crystal & case & functional & remark & result \\
\hline
an isolated pair of neutral Mg and Xe atoms & lowest electronic state found, head-on collision, by centre-of-mass energy & scalar-relativistic r²SCAN & not checked against measurements & internuclear separation at closest approach for E = 1 eV 2.637 Å; internuclear separation at closest approach for E = 3 eV 2.200 Å; internuclear separation at closest approach for E = 10 eV 1.784 Å; internuclear separation at closest approach for E = 30 eV 1.428 Å; internuclear separation at closest approach for E = 100 eV 1.053 Å; internuclear separation at closest approach for E = 300 eV 0.789 Å \\
an isolated pair of neutral Sn and I atoms & lowest electronic state found, head-on collision, by centre-of-mass energy & scalar-relativistic CCSD(T) & not checked against measurements & internuclear separation at closest approach for E = 1 eV 2.099 Å; internuclear separation at closest approach for E = 3 eV 2.010 Å; internuclear separation at closest approach for E = 10 eV 1.822 Å; internuclear separation at closest approach for E = 30 eV 1.573 Å; internuclear separation at closest approach for E = 100 eV 1.267 Å; internuclear separation at closest approach for E = 300 eV 1.008 Å \\
isolated Al⁰–Mo⁰ atom pair & lowest state identified, atoms colliding head-on, vs. initial relative kinetic energy & scalar-relativistic PBE0 & not checked against measurements & internuclear separation at closest approach for E = 1000 eV 0.511 Å; internuclear separation at closest approach for E = 3000 eV 0.3392 Å \\
isolated Tc⁰–Sb⁰ atom pair & lowest state identified, atoms colliding head-on, vs. initial relative kinetic energy & scalar-relativistic r²SCAN & not checked against measurements & internuclear separation at closest approach for E = 300 eV 0.957 Å; internuclear separation at closest approach for E = 1000 eV 0.706 Å; internuclear separation at closest approach for E = 3000 eV 0.507 Å \\
isolated I⁰–Pt⁰ atom pair & lowest state identified, atoms colliding head-on, vs. initial relative kinetic energy & scalar-relativistic Hartree-Fock & not checked against measurements & internuclear separation at closest approach for E = 300 eV 1.030 Å; internuclear separation at closest approach for E = 1000 eV 0.771 Å; internuclear separation at closest approach for E = 3000 eV 0.567 Å \\
isolated Na⁰–Nb⁰ atom pair & lowest state identified, atoms colliding head-on, vs. initial relative kinetic energy & scalar-relativistic Hartree-Fock & not checked against measurements & internuclear separation at closest approach for E = 1 eV 2.363 Å; internuclear separation at closest approach for E = 3 eV 1.995 Å; internuclear separation at closest approach for E = 10 eV 1.574 Å; internuclear separation at closest approach for E = 30 eV 1.278 Å; internuclear separation at closest approach for E = 100 eV 0.960 Å; internuclear separation at closest approach for E = 300 eV 0.700 Å \\
isolated Na⁰–Sr⁰ atom pair & lowest state identified, atoms colliding head-on, vs. initial relative kinetic energy & scalar-relativistic r²SCAN & not checked against measurements & internuclear separation at closest approach for E = 1 eV 2.595 Å; internuclear separation at closest approach for E = 3 eV 2.087 Å; internuclear separation at closest approach for E = 10 eV 1.634 Å; internuclear separation at closest approach for E = 30 eV 1.299 Å; internuclear separation at closest approach for E = 100 eV 0.950 Å; internuclear separation at closest approach for E = 300 eV 0.700 Å \\
an isolated pair of neutral Be and Rh atoms & lowest electronic state found, head-on collision, by centre-of-mass energy & scalar-relativistic CCSD(T) & not checked against measurements & internuclear separation at closest approach for E = 1 eV 1.428 Å; internuclear separation at closest approach for E = 3 eV 1.347 Å; internuclear separation at closest approach for E = 10 eV 1.187 Å; internuclear separation at closest approach for E = 30 eV 0.982 Å; internuclear separation at closest approach for E = 100 eV 0.752 Å; internuclear separation at closest approach for E = 300 eV 0.544 Å \\